DFT results

formula; functional; remark; activation barrier from the separately adsorbed reactants [eV]
the reaction CH2C(C)C(CH3)CO* + O* → CHC(C)C(CH3)CO* + OH* on Ru(10-15); optB88-vdW//rev-vdW-DF2; "the same calculation in rev-vdW-DF2 missed its lab check; the barrier may be far too high, as the path may not begin at the reactant's lowest pose"; 2.39
surface reaction CCHO(ads) + O(ads) → CCO(ads) + OH(ads) on Ir(211); optB88-vdW//rev-vdW-DF2; the same calculation in rev-vdW-DF2 missed its lab check; 1.58